Simulation summary

| Formula | Space group | Case | Functional | Remark | Mean electron effective mass [electron masses] |
|---|---|---|---|---|---|
| Sb2Se2Te | - | 2D sheet, +1.6% biaxial strain in its plane | GLLB-SC | - | 0.13 |
| MgGeSn4O6 | P4mm | - | r2SCAN+rVV10 | - | 0.37 |
| La4YLuO9 | Cm | -0.5% biaxial strain in the (100) plane | GGA-PBEsol | - | 1.26 |
| MgSc2O4 | Fd-3m | - | GGA-PBEsol | - | 0.86 |
| cubic SrZrO3 | - | - | TASK | - | 0.53 |
| W3MoSe8 | Imm2 | -1.5% biaxial strain in the (010) plane | GFN1-xTB (tight binding) | doubtful | 0.61 |
| ScInN2 | R-3m | - | PBE+D2 | - | 0.73 |
| Ga2AlPAs2 | Imm2 | +0.5% biaxial strain in the (001) plane | GGA-PBE | - | 0.07 |
| In6Se5S | - | 2D sheet, +2% uniaxial strain along a shortest lattice vector | r²SCAN | - | 0.20 |
| AgHgSbS3 | Cc | on the lattice of AgHgAsS3 | mBJ | - | 0.65 |
| LiCu7O4 | C2/m | - | GGA-PBEsol | - | 2.67 |
| Mo2SSe2Te | P21/m | +2.4% biaxial strain in the (001) plane | LAK | - | 0.71 |